{"formula": "tetragonal NbRb2SeBr4Cl", "sg": "No. 107", "xc": "hybrid DFT (HSE06)", "remark": "doubtful: it includes the strain energy of another functional's geometry", "energy of mixing from Rb2NbSeCl5 and Rb2NbSeBr5 in the I4mm structure [meV/atom]": 6.245}